DFT results

Task: estimate the hybrid DFT (HSE06) result for nickel substituting for ruthenium (NiRu) in hexagonal WMoRu3Co3 in P-6m2 (on 1 of 9 sublattice sites).
Answer: density of states within about 0.4 eV of the Fermi energy 0.412 states/eV per atom

Q: What does DFT (r2SCAN) give for rhombohedral Sr4Pt2Au in R-3m?
A: The density of states within about 0.4 eV of the Fermi energy is 0.519 states/eV per atom.

Q: What does SOGGA give for monoclinic Sr3Cr2O8 in C2 (remark: doubtful: it includes the strain energy of another functional's geometry)?
A: The E_f is -2.51 eV/atom.

Task: estimate the PET-OMat-S (machine-learned potential) result for a neutral zirconium vacancy defect (VZr) in tetragonal ZrRh2Cu in P4/mmm (32-atom host supercell, chemical potentials taken from the elemental phases).
Answer: formation energy E_f 4.89 eV

Task: estimate the HISS result for a neutral indium vacancy defect (VIn) (site 1 of 2) in tetragonal Zr4AuIn3 in P4/mmm (32 atoms per supercell).
Answer: density of states within about 0.4 eV of the Fermi energy 0.550 states/eV per atom

Q: What does DFT (r2SCAN) give for tantalum substituting for niobium (TaNb) in tetragonal Cs2NaNbOF5 in I4mm (on 1 of 4 sublattice sites) (remark: doubtful: two programs disagree under PBEsol)?
A: The substitution energy is 0.05 eV.

Q: What does hybrid DFT (HSE06) give for neutral oxygen at an interstitial site (O_i) in monoclinic MgSnFeF6 in C2 (27 atoms per supercell) (remark: doubtful)?
A: The computed largest energy gap near the Fermi level is 1.531 eV.

Task: estimate the PET-MAD-S 1.6 (machine-learned potential) result for InPd4Bi3 in Imm2.
Answer: B0 90 GPa

Q: What does r²SCAN+D3(BJ) give for a neutral S vacancy (site 3 of 3) in Ba6S5Te in C2/m (36-atom cell, from the pure elements) (remark: doubtful)?
A: The formation energy E_f is 5.20 eV.

Q: What does hybrid DFT (HSE06) give for GaAl7Sb8 in P3m1?
A: The computed largest energy gap near the Fermi level is 1.222 eV and the computed energy of the lowest unoccupied state relative to the highest occupied state is 1.222 eV.

Task: estimate the r²SCAN+SOC result for tetragonal Y2Ir3CoGa4 in P-4m2.
Answer: density of states within about 0.4 eV of the Fermi energy 0.496 states/eV per atom

Q: What does AM05 give for tetragonal Ti4MoCo3 in P4/mmm?
A: The density of states within about 0.4 eV of the Fermi energy is 1.036 states/eV per atom.